Formula; Space group; System; Theory; Remark; Result
N-for-O substitution in amorphous In-Ga oxide with 1 In to every 1 Ga; -; q = 0, bond distances in Å: N-Ga 1.92, N-Ga 1.96, N-In 2.17; r2SCAN; a learned potential made the glass; Bader effective charge of that N -1.16 e
diamond cubic Si; Fd-3m; interstitial Ni, neutral, 1e20 defects/cm³, 300 K, relaxation-time approximation; HSE06 (partly with r2SCAN force constants) + T-matrix and Boltzmann transport; "the same calculation in r2SCAN missed its lab check; rough, as an atom is too loosely held to be harmonic"; "vibrational frequency below which modes carry 50% of the phonon heat flux 1.9 THz; phonon mean free path at 50% cumulative thermal conductivity 710 nm"
clean Si(001) 2×1; -; reaction AsH3(g) → AsH2* + H* (dissociative adsorption) at the two atoms of one dimer (bare Ge and bare Ge), 2.36 nm² supercell; RPBE//r2SCAN+rVV10; r2SCAN+rVV10 missed its lab check on barriers; "relative energy of the transition state (zero = separated reactants) 0.45 eV; reverse reaction barrier 1.55 eV"
InPdLi2; F-43m; monocrystalline with (110) top facet, current flow along [1-10], zero surface specularity; r2SCAN + a Boltzmann size-effect model; "not checked against measurements; its bulk resistivity comes from a calculation that missed its lab check"; "resistivity at 295 K for a film thickness of 5 nm 14.3 uOhm cm; resistivity at 295 K for a film thickness of 10 nm 11.5 uOhm cm; resistivity at 295 K for a film thickness of 20 nm 9.93 uOhm cm"
single Rh adatom on suspended graphene with one C vacancy, biaxially stretched by 6%; -; at its landing site; r2SCAN+rVV10; this method missed its lab check; absolute out-of-plane displacement from the sheet mid-plane 0.86 Å
Si(OSiH3)3–CH3 + HF·H3O⁺ (aqueous Si–C cleavage, low-k OSG cluster model); -; with 3 extra water molecules treated explicitly, 1 mol L⁻¹ preassembled etchant, via an associative pathway; PBE0-D3(BJ)/SMD//B3LYP-D4; this method missed its lab check; "ΔG of the reactant complex vs. separated reactants (25 °C) 31.3 kJ/mol; first transition-state free energy with respect to infinitely separated reactants (silicon–fluorine bond formation and hydrogen transfer, 25 °C) 99.6 kJ/mol; ΔG(separated reactants → intermediate adduct) at 25 °C 86.8 kJ/mol; ΔG of TS2 vs. separated reactants (Si–C cleavage + H transfer, 25 °C) 176.6 kJ/mol; Gibbs energy ΔG of the post-reactive complex relative to the reactants at infinite separation (25 °C) -63.2 kJ/mol"
the aqueous oxidation of the Ga-P bond of Ga(OH)2(H2O)-PH2 (a cluster model of GaP) by H2O2; -; 3 further explicit waters, etchant at 1 mol/L, multistep oxidation; ωB97M-V/C-PCM//B3LYP-D4; "this method missed its lab check; probably too high, as this functional overestimates saddles with a long O-O bond; the metal has fewer neighbors than in many solids, so may react far more easily than its film; the metal may hold too few waters; ωB97M-V's barriers on metals are below measured ones"; "Gibbs energy of activation at 25 °C taken as the largest increase from the reactants or any preceding minimum 122.6 kJ/mol; log10 of the per-bond transition state theory rate in s⁻¹ at 25 °C in 1 M etchant -8.7"
gas-phase dissociative ionization e⁻ + BMe2(OCH2CF3) → BMe2⁺ + OCH2CF3 + 2 e⁻; -; -; r2SCAN-D4//ωB97X-D3(BJ); not checked against measurements; minimum energy thermochemically required for the reaction at 0 K 11.66 eV
Sr/Zr co-substituted wurtzite AlN with cation-site fractions of 25% Sr and 25% Zr; -; fully relaxed Al24Sr12Zr12N48 supercell, one special quasi-random structure; PBEsol; the same calculation in r2SCAN+rVV10 missed its lab check; "ε_∞ perpendicular to c 6.25; ion-clamped dielectric constant parallel to c 6.36"
gaseous YS; -; name: yttrium monosulfide; ωB97M-V without VV10//ωB97X-D3(BJ); -; dipole moment μ 6.44 D
W + Re system (two neutral atoms in free space); -; lowest electronic state found, unrestricted calculation; scalar-relativistic LDA; unlike r2SCAN's; net unpaired electron count at an internuclear distance of 0.6 Å 3
4H-SiC; P63mc; Cr on Si's site, on the quasi-cubic site of Si, net spin 3 μB at charge -1 and 4 μB at charge -2; DD-r2SCAN; such values missed their lab check; "vertical photoionisation energy for electron release from charge state -2 0.65 eV; vertical emission energy for radiative hole capture at charge state -2 2.85 eV"